Computed values

Q: What does MS-B86bl give for a neutral Se monovacancy (site 2 of 8) in TaTi2SnSe8 (space group P3m1) (36-atom cell)?
A: The mean density of states in a window of roughly ±0.4 eV centred on EF is 0.343 states/eV per atom.

Task: estimate the N12 result for Ti6Cu5Al (space group P4mm).
Answer: mean density of states in a window of roughly ±0.4 eV centred on EF 0.661 states/eV per atom